ordered WGe0.25Si1.75 in Amm2, at 4 GPa
functional: DFT-r2SCAN
lattice constant a: 9.072 Å
lattice constant b: 4.534 Å
lattice constant c: 7.812 Å
density: 10.38 g/cm³
mean distance to the nearest neighbour: 2.583 Å